DFT results

r2SCAN+rVV10 shifted to the HSE06 gap gives 2H-MoSeS (space group P63mc) a calculated optical absorption onset relative to E_g of 0.60 eV, a direct absorption edge (α = 10 μm⁻¹) of 2.08 eV and an ideal PCE at 0.5 μm absorber thickness (direct transitions only) of 14.8 %.

r2SCAN shifted to the HSE06 gap predicts that monoclinic SrPdP6 (space group C2/m) has a calculated optical absorption onset relative to E_g of 0.26 eV, a direct absorption edge (α = 10 μm⁻¹) of 1.12 eV, a linear absorption coefficient (direct transitions, 589 nm) of 17 per μm and an ideal PCE at 0.5 μm absorber thickness (direct transitions only) of 13.2 %.

r2SCAN+U shifted to the HSE06 gap gives V(SO4)2 (space group P1) a calculated optical absorption onset relative to E_g of 0.05 eV, a direct absorption edge (α = 10 μm⁻¹) of 3.31 eV, a linear absorption coefficient (direct transitions, 589 nm) of 0.00 per μm and an ideal PCE at 0.5 μm absorber thickness (direct transitions only) of 12.7 %.

r2SCAN+rVV10 shifted to the HSE06 gap predicts that orthorhombic Rb2AgBrCl3 (space group Amm2) has a calculated optical absorption onset relative to E_g of 0.07 eV, a direct absorption edge (α = 10 μm⁻¹) of 1.60 eV, a linear absorption coefficient (direct transitions, 589 nm) of 0.00 per μm and an ideal PCE at 0.5 μm absorber thickness (direct transitions only) of 15.0 %.